Simulation summary

Q: What does r2SCAN give for a (211)-oriented Pt2TmSi surface (Pnma, no. 62)?
A: The γ$_{surf}$ is 1.51 J/m^2.